Calculated properties

IrPdGe2 (space group Pmn21), neutral B interstitial, 32-atom cell, from the pure elements by rev-vdW-DF2 (remark: doubtful: it includes the strain energy of another functional's geometry) → E_f 2.08 eV
Ba4Ga3Ge (space group Pmm2), neutral vacancy on the barium sublattice (VBa) (next to 8 Ba, 5 Ga and 2 Ge), 32-site supercell, all Δμ = 0 relative to the elemental phases by r²SCAN → E_f 1.98 eV
Br3Y, neutral bromine-on-yttrium antisite defect (BrY) in a sheet, 32-atom host supercell, Br-rich regime by HSE (remark: doubtful: it includes the strain energy of another functional's geometry) → E_f 2.81 eV
RbCl2F (space group P4/mmm), neutral F vacancy, 32-atom cell, from the pure elements by HSE → E_f 2.40 eV
GePd3Sr2 (space group R-3m), neutral germanium-on-palladium antisite defect (GePd), 24-site supercell, all Δμ = 0 relative to the elemental phases by GGA-PBEsol → E_f 0.52 eV
CsF6HgRb (space group P3m1), neutral lithium interstitial (Li(i)), 27-site supercell, all Δμ = 0 relative to the elemental phases by HSE (remark: doubtful: it includes the strain energy of another functional's geometry) → E_f -5.68 eV
Ca2FeLaO6 (space group R-3), neutral vacancy on the oxygen sublattice (VO), 40-site supercell, all Δμ = 0 relative to the elemental phases by GGA-PBEsol (remark: not the ground state) → E_f 1.86 eV
F5OTiTl3 (space group P1), neutral vacancy on the thallium sublattice (VTl) (site 3 of 3), 30-site supercell, all Δμ = 0 relative to the elemental phases by SCAN+rVV10 (remark: doubtful: it includes the strain energy of another functional's geometry) → E_f 2.96 eV
La3Ru2 (space group R-3c), neutral argon interstitial (Ar(i)), 30-atom host supercell, La-rich regime by MS1 (remark: doubtful: it includes the strain energy of another functional's geometry) → E_f 2.39 eV
La2HfZrPt2 (space group C2/c), neutral Ne interstitial, 24-atom cell, from the pure elements by GGA-PBEsol → E_f 1.91 eV
WNi2 (space group P6/mmm), neutral C interstitial, 36-atom cell, Ni-rich by AM05 (remark: doubtful: it includes the strain energy of another functional's geometry) → E_f 0.24 eV
ordered Ga0.25Al0.75P0.5As0.5 (space group Cmm2), neutral phosphorus-on-arsenic antisite defect (PAs), 32-site supercell, all Δμ = 0 relative to the elemental phases by r²SCAN → E_f -0.21 eV
Cl6Cs2PbPd (space group Fm-3m), neutral oxygen interstitial (O(i)), 40-site supercell, all Δμ = 0 relative to the elemental phases by SevenNet-0 (machine-learned potential) → E_f 0.82 eV
IrRu5V2 (space group Amm2), neutral ruthenium-on-vanadium antisite defect (Ru(V)) (site 2 of 2), 32-site supercell, all Δμ = 0 relative to the elemental phases by GGA-PBEsol → E_f 0.35 eV
BaO3Sn2 (space group Pnna), neutral vacancy on the barium sublattice (VBa), 24-site supercell, all Δμ = 0 relative to the elemental phases by HSE (remark: doubtful: it includes the strain energy of another functional's geometry) → E_f 6.86 eV
Ac4Cl5Co (space group C2/m), neutral vacancy on the actinium sublattice (VAc) (6-fold site), 30-site supercell, all Δμ = 0 relative to the elemental phases by r²SCAN → E_f 3.10 eV
ordered Ga0.75Al0.25Se (space group P6_3mc), neutral vacancy on the selenium sublattice (VSe) (site 3 of 4), 48-site supercell, all Δμ = 0 relative to the elemental phases by PET-OMAD-S+D3(BJ) (machine-learned potential) → E_f 2.69 eV
Mo2Se6V (space group Cm), neutral vacancy on the selenium sublattice (v(Se)) (site 5 of 6), 27-site supercell, all Δμ = 0 relative to the elemental phases by rVV10 → E_f 2.21 eV
AgCu4PdSn2 (space group Pm), neutral vacancy on the copper sublattice (VCu) (site 3 of 4), 32-site supercell, all Δμ = 0 relative to the elemental phases by r²SCAN → E_f 0.25 eV
Hf4NbCN4 (space group Cm), neutral Nb-on-Hf antisite (site 4 of 4), 30-atom cell, from the pure elements by r²SCAN → E_f 1.12 eV
F2HLi (space group P6_3/mmc), neutral vacancy on the fluorine sublattice (VF), 32-site supercell, all Δμ = 0 relative to the elemental phases by HSE → E_f 6.53 eV
AsLa2Te (space group R-3m), neutral tellurium-on-arsenic antisite defect (TeAs), 28-site supercell, all Δμ = 0 relative to the elemental phases by r²SCAN+D3(BJ)-ATM → E_f 0.17 eV
CGe5Si2 (space group Cmm2), neutral vacancy on the carbon sublattice (VC), 32-site supercell, all Δμ = 0 relative to the elemental phases by r²SCAN (remark: doubtful: a label or description may not fit the structure that was computed) → E_f -0.33 eV
ordered In0.2Ga0.8As (space group Cm), neutral vacancy on the arsenic sublattice (VAs) (site 2 of 5), 30-site supercell, all Δμ = 0 relative to the elemental phases by optB88-vdW (remark: doubtful: it includes the strain energy of another functional's geometry) → E_f 2.54 eV
CoRh2Ru (space group P4/mmm), neutral vacancy on the rhodium sublattice (VRh), 32-site supercell, all Δμ = 0 relative to the elemental phases by r²SCAN → E_f 2.33 eV
Pb3S3SeSn (space group R3m), neutral sulfur-on-selenium antisite defect (SSe), 32-site supercell, all Δμ = 0 relative to the elemental phases by vdW-DF-cx (remark: doubtful: it includes the strain energy of another functional's geometry) → E_f -0.10 eV
CNa2S3 (space group C2/c), neutral sulfur-on-carbon antisite defect (SC), 36-site supercell, all Δμ = 0 relative to the elemental phases by optPBE-vdW (remark: doubtful: it includes the strain energy of another functional's geometry) → E_f -0.09 eV
Al3In3PSb5 (space group P3m1), neutral indium-on-aluminum antisite defect (InAl) (site 3 of 3), 36-site supercell, all Δμ = 0 relative to the elemental phases by SOGGA → E_f 0.02 eV
ordered GaP0.8Sb0.2 (space group Cm), neutral vacancy on the phosphorus sublattice (VP) (site 3 of 4), 30-site supercell, all Δμ = 0 relative to the elemental phases by PET-OMAD-S (machine-learned potential) → E_f 3.16 eV
AgAuHfZr (space group P4mm), neutral zirconium-on-hafnium antisite defect (ZrHf), 32-site supercell, all Δμ = 0 relative to the elemental phases by r²SCAN → E_f -0.03 eV
MgS3Zn2 (space group Cmc2_1), neutral vacancy on the zinc sublattice (VZn), 48-site supercell, all Δμ = 0 relative to the elemental phases by r²SCAN+D4 → E_f 5.01 eV
CuGe2Ta (space group P4/nmm), neutral vacancy on the tantalum sublattice (VTa), 32-site supercell, all Δμ = 0 relative to the elemental phases by SOGGA (remark: doubtful: it includes the strain energy of another functional's geometry) → E_f 1.90 eV